When the (Mg_{Al}–V_{Al}) defect complex in 2H-aluminum nitride (total magnetization (μB): 2 for q = -2, 1 for q = -3) is calculated with HSE (remark: the pair isn't bound at some charges; such energies were too low in their lab check), the vertical transition energy for radiative electron capture, initial charge state -2 is 1.92 eV, the optical ionization energy (vertical) for electron detrapping from charge -3 is 3.39 eV, the vertical emission energy for radiative capture of a hole by the defect in charge state -3 is 2.20 eV and the vertical photoionisation energy for hole release from charge state -2 is 3.67 eV. We ran LAK with a full core hole on r²SCAN geometries on an O atom (neighbours In at 2.12 Å (which has 4 O), In at 2.13 Å (4 O), In at 2.28 Å (6 O), In at 2.40 Å (6 O); 2.31 Å from the defect) at an O vacancy (charge +2; the missing O was bonded to 2 In and 2 Zn; nearest metals Zn at 2.1 Å, In at 2.2 Å, In at 2.4 Å, Zn at 3.1 Å and In at 3.8 Å) in amorphous In-Ga-Zn oxide (In:Ga:Zn = 3:1:1) (1 eV broadening, energy scale calibrated to ZnO's measured peak) (remark: such values missed their lab check; a learned potential made the glass) and found that its O K-edge onset energy (σ = 0.25 Mb) is 530.95 eV, its O K-edge XAS centroid (528–548 eV) is 537.79 eV, its O K-edge XAS peak position (1st of 2 peaks) is 533.1 eV and its position of the 2nd of 2 oxygen K-edge absorption peaks is 536.8 eV.